DFT results

formula	symmetry	case	functional	remark	result
Zn₂InSb₅	Cm	(010) surface plane	RPBE	-	*COOH adsorption energy ΔE from RPBE 0.02 eV
HoCuIn	P-62m	(11-21) surface plane	RPBE	-	*COOH adsorption energy ΔE from RPBE -1.57 eV; *HCOO adsorption energy ΔE from RPBE -2.83 eV; RPBE adsorption energy difference (COOH minus HCOO) 1.262 eV
D019 Fe₃Sn	-	(10-10) surface plane	RPBE	-	*COOH adsorption energy ΔE from RPBE -0.15 eV; *HCOO adsorption energy ΔE from RPBE -0.89 eV; RPBE adsorption energy difference (COOH minus HCOO) 0.732 eV
Cd2InBi5	Cm	(001) surface	RPBE	relaxed again to a volume 9% larger than its try's	*COOH adsorption energy ΔE from RPBE 0.20 eV; RPBE adsorption energy difference (CO minus COOH) -0.21 eV
CaCu6In6	Immm	(101) surface, slab: large	RPBE	relaxed again to a volume 8% larger than its try's	*COOH adsorption energy ΔE from RPBE -1.22 eV; *HCOO adsorption energy ΔE from RPBE -1.97 eV; RPBE adsorption energy difference (COOH minus HCOO) 0.754 eV
HoScTe	P4/nmm	(001) surface	RPBE	-	*COOH adsorption energy ΔE from RPBE -1.68 eV; *HCOO adsorption energy ΔE from RPBE -3.35 eV; RPBE adsorption energy difference (COOH minus HCOO) 1.673 eV